Simulation summary

| formula | symmetry | method | result |
|---|---|---|---|
| HfTa3Si2 | Fmm2 | r²SCAN | net spin moment 0.0 μB per atom |
| (211)-oriented CaYRuH6 surface | F-43m | r²SCAN | surface energy γ 1.0 J/m² |